Relaxed structures from a DFT study of one added water molecule (whole or as two hydroxyls) in amorphous In-Ga-Zn oxide (In:Ga:Zn = 1:1:4)

They can include metastable forms and reference structures, such as a clean host or a free molecule. Learned potentials proposed many of the starting structures, and made any amorphous part.

A periodic cell (Ga12H2In12O85Zn48), relaxed in r2SCAN:
159
Lattice="12.4251 0 0 0 12.4251 0 0 0 12.4251" pbc="T T T"
Zn 4.01 4.299 0.307
Zn 6.008 9.35 0.301
O 4.197 0.484 0.419
Zn 10.782 3.349 0.467
O 9.849 10.209 0.5
Zn 5.995 1.495 0.55
O 2.331 10.816 0.591
O 2.016 3.529 0.714
Ga 10.605 8.563 0.83
Ga 1.262 12.406 0.768
Zn 7.604 3.974 0.908
O 5.683 3.491 0.984
O 11.239 5.191 1.008
O 4.35 8.487 1.027
O 11.841 12.249 1.04
In 0.962 5.43 1.179
O 3.077 5.935 1.167
Zn 7.617 6.947 1.245
O 12.373 8.665 1.244
O 9.052 0.374 1.481
O 9.529 7.337 1.666
Zn 8.509 10.851 1.711
O 6.883 9.943 1.886
Zn 3.391 9.958 2.115
Ga 10.74 0.766 2.244
O 1.707 0.891 2.239
O 10.812 2.555 2.151
Ga 2.079 2.69 2.37
Zn 4.294 0.603 2.492
O 6.179 1.204 2.472
In 4.138 7.007 2.619
O 8.19 4.53 2.66
Zn 10.773 6.086 2.696
O 6.321 6.831 2.735
Zn 5.551 3.147 2.912
O 0.39 6.461 3.004
Zn 7.834 0.567 3.178
O 3.724 2.424 3.151
O 2.705 8.55 3.237
Zn 6.644 8.715 3.283
O 3.73 11.438 3.347
Zn 9.509 3.401 3.377
O 1.096 3.802 3.411
In 0.563 8.571 3.365
O 0.627 10.667 3.589
O 8.946 11.306 3.574
Zn 1.826 12.094 3.907
O 11.145 0.531 4.011
O 10.952 8.919 4.002
Zn 7.251 5.465 4.061
O 8.294 1.969 4.405
Zn 1.541 5.443 4.432
O 9.866 6.146 4.379
O 3.396 6.206 4.408
O 5.837 4.081 4.562
In 11.195 10.949 4.555
Zn 0.182 2.675 4.733
O 5.295 8.983 4.671
O 8.063 8.635 4.822
O 10.787 3.349 4.862
Zn 4.828 10.976 4.901
Ga 9.815 7.869 4.978
Ga 8.194 10.52 5.011
O 1.627 1.235 5.058
Zn 3.306 2.311 5.144
Zn 9.983 1.55 5.25
In 3.271 8.375 5.32
Zn 6.674 2.424 5.4
O 6.67 11.457 5.428
O 4.988 1.451 5.651
Zn 10.903 5.107 5.662
O 1.175 8.497 5.723
In 4.594 5.165 5.966
O 7.019 6.032 5.987
O 2.83 3.985 6.054
O 0.345 5.69 6.051
O 3.212 10.483 6.064
O 9.605 10.6 6.19
In 6.437 8.022 6.28
O 12.325 11.511 6.363
O 4.506 7.241 6.603
Zn 1.281 10.202 6.659
Zn 0.008 7.471 6.841
O 10.393 7.789 6.753
O 0.24 2.83 6.898
In 0.862 0.858 7.023
O 10.258 1.162 7.061
O 7.33 2.935 7.197
Zn 7.898 4.881 7.294
O 9.823 4.891 7.327
Zn 7.003 11.435 7.307
Zn 4.832 0.956 7.401
Zn 10.695 11.768 7.442
In 1.439 4.521 7.557
O 7.181 9.464 7.604
Zn 9.196 9.095 7.728
O 2.815 0.546 7.828
Zn 10.983 3.285 7.798
Zn 3.582 11.078 7.917
Zn 8.655 1.784 7.975
O 4.759 4.79 8.078
Zn 4.106 7.223 8.484
O 5.429 11.69 8.462
Zn 6.042 3.5 8.616
O 4.009 9.268 8.575
O 7.975 0.064 8.685
O 2.415 6.231 8.681
In 10.41 6.389 8.707
O 1.117 10.287 8.686
O 12.133 4.818 8.762
O 12.155 7.663 8.863
O 10.267 10.471 8.862
O 0.024 0.513 9.008
Zn 3.068 1.921 9.099
O 5.065 1.909 9.16
O 8.845 7.693 9.163
O 9.85 2.605 9.297
O 7.406 4.677 9.425
O 5.764 7.517 9.441
Zn 11.867 9.484 9.405
In 5.929 9.594 9.482
O 2.154 3.461 9.574
Zn 3.557 4.882 9.643
Zn 2.57 9.449 9.768
Ga 8.996 11.448 9.806
Zn 6.228 0.425 9.853
Zn 1.156 6.907 10.005
Ga 1.077 11.846 10.049
Zn 11.236 1.543 10.098
O 2.889 11.42 10.224
Zn 8.857 3.861 10.421
O 7.889 10.146 10.419
Ga 12.019 4.613 10.574
O 10.274 5.275 10.559
In 6.55 6.143 10.71
H 4.531 2.377 10.791
Ga 8.662 8.49 10.826
O 10.022 0.055 10.999
O 12.378 10.576 11.116
O 4.487 5.6 11.235
O 2.159 8.227 11.166
O 11.971 2.926 11.33
O 5.185 10.39 11.34
Zn 1.563 2.664 11.414
O 1.298 0.705 11.512
O 6.948 0.872 11.49
O 3.852 2.487 11.495
O 0.823 5.648 11.451
O 10.304 7.982 11.502
Ga 3.776 11.432 11.828
O 7.21 7.993 11.921
H 3.914 1.593 12.104
Zn 3.565 7.209 12.097
Ga 11.005 11.348 12.118
Zn 8.705 1.141 12.16
O 8.954 3.036 12.201
O 7.887 5.564 12.256
Zn 9.869 6.107 12.268
Zn 1.106 9.347 12.352

A periodic cell (Ga12H2In12O85Zn48), relaxed in HSE06:
159
Lattice="12.4251 0 0 0 12.4251 0 0 0 12.4251" pbc="T T T"
Zn 4.019 4.306 0.31
Zn 5.998 9.335 0.294
O 4.191 0.475 0.416
Zn 5.977 1.502 0.545
Zn 10.778 3.351 0.477
O 9.857 10.216 0.493
O 2.326 10.821 0.595
O 2.014 3.538 0.729
Ga 10.603 8.572 0.817
Ga 1.26 12.411 0.763
Zn 7.608 3.986 0.916
O 5.684 3.495 0.992
O 11.254 5.193 0.998
O 4.338 8.486 1.035
O 11.84 12.258 1.03
In 0.968 5.437 1.157
O 3.077 5.939 1.172
Zn 7.624 6.955 1.239
O 12.365 8.685 1.241
O 9.049 0.371 1.473
O 9.537 7.345 1.654
Zn 8.509 10.847 1.703
O 6.894 9.917 1.867
Zn 3.379 9.96 2.126
Ga 10.73 0.76 2.237
O 1.695 0.9 2.231
O 10.796 2.545 2.156
Ga 2.072 2.694 2.38
Zn 4.294 0.599 2.485
O 6.173 1.206 2.466
In 4.127 7.013 2.619
O 8.182 4.524 2.676
Zn 10.797 6.113 2.68
O 6.303 6.835 2.719
Zn 5.539 3.134 2.919
O 0.412 6.477 2.969
Zn 7.83 0.577 3.175
O 3.714 2.415 3.153
O 2.699 8.546 3.246
Zn 6.641 8.712 3.276
Zn 9.5 3.388 3.391
O 1.109 3.803 3.434
In 0.564 8.582 3.351
O 3.728 11.442 3.352
O 0.634 10.663 3.608
O 8.906 11.311 3.562
Zn 1.82 12.111 3.899
O 11.116 0.497 3.998
Zn 7.214 5.467 4.05
O 10.964 8.929 4.003
O 8.288 1.966 4.414
Zn 1.533 5.469 4.414
O 3.397 6.21 4.405
O 9.908 6.167 4.367
O 5.814 4.088 4.571
In 11.208 10.942 4.562
O 5.29 8.97 4.662
Zn 0.2 2.709 4.774
O 8.068 8.639 4.813
O 10.789 3.345 4.878
Zn 4.824 10.958 4.901
Ga 9.821 7.88 4.971
Ga 8.192 10.522 5.004
O 1.624 1.236 5.075
Zn 9.99 1.542 5.242
Zn 3.309 2.311 5.151
In 3.269 8.369 5.319
Zn 6.676 2.443 5.42
O 6.665 11.428 5.448
O 4.995 1.468 5.675
Zn 10.895 5.114 5.661
O 1.184 8.489 5.723
In 4.578 5.167 5.971
O 0.352 5.68 6.049
O 7.037 6.047 5.981
O 2.846 3.976 6.093
O 3.222 10.46 6.077
O 9.611 10.598 6.166
In 6.438 8.02 6.254
O 12.333 11.517 6.364
O 4.513 7.242 6.587
Zn 1.286 10.198 6.649
O 10.397 7.795 6.741
Zn 0.006 7.462 6.829
O 0.252 2.824 6.919
In 0.865 0.855 7.032
O 10.251 1.157 7.056
O 7.344 2.951 7.21
Zn 7.907 4.897 7.299
O 9.834 4.912 7.338
Zn 6.999 11.4 7.323
Zn 4.819 0.948 7.413
Zn 10.687 11.763 7.421
In 1.439 4.524 7.559
O 7.173 9.43 7.603
Zn 9.194 9.081 7.725
O 2.809 0.54 7.836
Zn 10.987 3.298 7.799
Zn 3.586 11.063 7.926
Zn 8.662 1.78 7.982
O 4.775 4.819 8.078
Zn 4.131 7.21 8.47
O 5.427 11.688 8.465
Zn 6.042 3.512 8.61
O 4.015 9.257 8.591
O 7.976 0.056 8.686
O 2.422 6.224 8.677
In 10.423 6.393 8.716
O 1.124 10.291 8.684
O 12.147 4.824 8.767
O 10.26 10.472 8.85
O 12.153 7.665 8.859
O 0.039 0.52 9.013
Zn 3.069 1.915 9.106
O 5.064 1.921 9.167
O 8.86 7.682 9.161
O 9.86 2.61 9.294
O 7.401 4.68 9.443
Zn 11.871 9.495 9.387
O 5.755 7.517 9.481
In 5.922 9.579 9.489
O 2.159 3.454 9.583
Zn 3.555 4.876 9.639
Zn 6.238 0.438 9.844
Zn 2.571 9.45 9.773
Ga 8.993 11.439 9.802
Zn 1.159 6.899 9.994
Ga 1.079 11.845 10.049
Zn 11.239 1.542 10.101
O 2.882 11.415 10.237
Zn 8.868 3.867 10.422
O 7.886 10.133 10.398
Ga 12.02 4.609 10.574
O 10.285 5.28 10.555
In 6.545 6.131 10.719
H 4.524 2.366 10.787
Ga 8.652 8.479 10.815
O 10.017 0.046 10.991
O 12.375 10.585 11.111
O 4.489 5.595 11.238
O 2.151 8.223 11.163
O 11.97 2.93 11.333
O 5.175 10.38 11.337
Zn 1.558 2.67 11.426
O 0.822 5.645 11.446
O 1.304 0.708 11.512
O 6.941 0.87 11.494
O 3.86 2.475 11.499
O 10.29 7.986 11.501
Ga 3.774 11.424 11.833
O 7.21 7.984 11.911
H 3.913 1.589 12.094
Zn 3.56 7.209 12.098
Ga 11.006 11.356 12.114
Zn 8.698 1.141 12.155
O 8.953 3.037 12.203
O 7.887 5.569 12.256
Zn 9.874 6.111 12.265
Zn 1.101 9.355 12.343

A periodic cell (Ga12In12O84Zn48), relaxed in r2SCAN:
156
Lattice="12.4251 0 0 0 12.4251 0 0 0 12.4251" pbc="T T T"
Zn 5.272 1.962 0.048
O 7.813 5.879 0.127
Zn 3.805 4.436 0.243
Zn 5.942 9.058 0.245
O 3.946 0.484 0.465
Zn 10.802 3.272 0.522
O 2.286 10.787 0.646
O 10.121 10.198 0.745
Ga 1.348 0.045 0.759
O 1.714 3.659 0.809
O 5.583 3.881 0.929
Ga 10.675 8.475 0.887
Zn 7.55 4.068 0.959
O 11.181 5.142 1.039
O 11.883 12.331 0.971
In 0.849 5.655 1.065
O 2.971 6.04 1.141
O 4.307 8.491 1.143
O 0.072 8.377 1.176
O 8.962 0.212 1.424
O 7.336 9.046 1.509
Zn 8.491 10.636 1.599
Zn 7.746 7.051 1.702
O 9.671 7.321 1.861
O 6.107 1.44 2.129
Ga 10.657 0.65 2.162
O 10.737 2.444 2.204
Zn 3.361 9.991 2.212
O 1.522 0.947 2.3
Zn 4.372 0.605 2.378
Ga 1.952 2.737 2.355
O 8.213 4.59 2.71
In 4.111 6.923 2.689
Zn 5.479 3.217 2.786
Zn 10.746 5.949 2.773
Zn 7.587 0.584 2.934
O 3.669 2.445 2.98
O 0.386 6.389 3.048
O 6.225 6.899 2.992
In 0.621 8.5 3.35
Zn 6.584 9.006 3.292
O 7.721 11.06 3.297
Zn 9.407 3.298 3.388
O 2.77 8.51 3.358
O 3.768 11.51 3.407
O 0.767 10.607 3.584
O 1.279 3.635 3.795
O 10.673 0.155 3.908
Zn 1.872 12.137 3.873
Zn 7.095 5.406 4.033
O 11.032 8.899 3.979
O 8.167 1.845 4.3
Zn 1.513 5.472 4.412
O 3.408 5.924 4.388
O 9.92 6.119 4.48
O 5.801 3.939 4.565
O 5.362 9.288 4.74
In 11.425 10.839 4.675
Zn 3.129 2.38 4.855
Zn 0.094 2.585 4.864
O 10.7 3.238 4.882
O 8.119 8.708 4.884
Ga 9.848 7.883 4.959
Ga 8.138 10.669 5.019
Zn 4.838 11.557 5.121
O 1.572 1.141 5.151
Zn 9.829 1.396 5.186
Zn 6.54 2.197 5.343
In 3.382 8.693 5.389
O 4.804 1.21 5.49
Zn 10.999 5.023 5.654
O 6.746 11.655 5.702
O 1.276 8.571 5.808
O 6.897 6.026 5.937
In 4.645 5.153 5.958
O 9.67 10.727 6.013
O 0.419 5.641 6.089
In 6.466 8.1 6.199
O 3.204 3.584 6.444
O 3.335 10.643 6.408
O 12.387 11.533 6.447
O 4.51 7.321 6.498
O 10.477 7.847 6.714
Zn 8.016 4.768 6.801
Zn 0.088 7.459 6.849
Zn 1.369 10.255 6.794
O 0.21 2.805 6.913
O 10.193 1.209 7.018
O 7.308 2.97 7.086
In 0.929 0.886 7.18
Zn 4.183 1.89 7.161
O 9.822 4.846 7.276
Zn 10.696 11.843 7.437
Zn 6.903 11.381 7.516
In 1.445 4.407 7.626
Zn 9.231 9.086 7.67
O 7.198 9.379 7.718
Zn 10.921 3.2 7.79
Zn 8.575 1.784 7.962
O 2.788 0.794 8.143
Zn 3.697 11.492 8.145
O 4.862 5.082 8.206
Zn 4.097 6.928 8.366
Zn 6.126 3.651 8.607
O 2.338 6.12 8.638
O 7.986 0.077 8.746
O 12.042 4.771 8.749
In 10.434 6.32 8.682
O 5.157 2.005 8.832
O 1.198 10.242 8.75
O 10.264 10.481 8.785
O 5.476 11.481 8.828
O 12.143 7.665 8.852
O 12.351 0.403 9.038
O 8.913 7.656 9.051
O 4.354 8.629 9.116
O 9.81 2.543 9.307
Zn 11.878 9.499 9.359
O 2.042 3.416 9.49
Zn 3.386 1.984 9.702
Zn 2.739 9.407 9.664
In 6.052 9.626 9.719
Zn 6.21 0.619 9.756
O 7.309 4.565 9.784
Zn 3.46 4.754 9.765
Ga 9.055 11.47 9.821
Zn 1.168 6.93 9.96
Ga 1.104 11.822 10.073
Zn 11.209 1.502 10.17
O 2.941 11.345 10.239
Zn 8.881 3.747 10.493
Ga 11.97 4.568 10.566
O 10.216 5.244 10.591
O 8.048 10.163 10.569
Ga 8.616 8.386 10.695
In 6.419 5.917 10.997
O 6.768 7.983 11.023
O 9.979 0.071 11.066
O 2.092 8.278 11.113
O 12.349 10.56 11.096
O 4.357 5.869 11.158
O 6.715 1.211 11.429
O 3.764 2.898 11.405
O 11.95 2.899 11.356
O 0.741 5.688 11.382
O 1.329 0.705 11.471
Zn 1.623 2.694 11.485
O 10.12 7.923 11.61
O 5.232 10.4 11.554
Ga 3.786 11.423 11.894
Zn 3.458 7.372 12.129
Ga 11.016 11.372 12.123
Zn 8.372 1.185 12.294
O 8.9 3.073 12.336
Zn 9.798 6.045 12.326
Zn 1.075 9.382 12.325
